Calculations on MoWTe4 (Pmmn, orthorhombic) with r2SCAN+rVV10 yield a magnetic moment of 0.0 μB per atom.
Calculations on Zr2KO2N (P63/mmc, hexagonal) with r2SCAN yield a magnetic moment of 0.0 μB per atom.
With r2SCAN+D4, we obtain for H2BPO5 (P1, triclinic) a magnetic moment of 0.0 μB per atom.
In experiments on ZnO (P63mc), the saturation moment per atom is 0.0045 μB (298 K, defect-induced, 480 nm sputtered oxygen-tuned film; thicker films diamagnetic, SQUID magnetometry). With HSE06, we obtain for ZnO (R-3, rhombohedral) a magnetic moment of 0.0 μB per atom.
Calculations on Be3Nb (P63/mmc, hexagonal) with r2SCAN yield a magnetic moment of 0.0 μB per atom.
Calculations on CoSi (Pnma, orthorhombic) with r2SCAN yield a magnetic moment of 0.0 μB per atom.
With r2SCAN, we obtain for AlZnLiAs2 (P-4m2, tetragonal) a magnetic moment of 0.0 μB per atom.
With r2SCAN+rVV10, we obtain for Bi5Te6 (Cm, monoclinic) a magnetic moment of 0.0 μB per atom.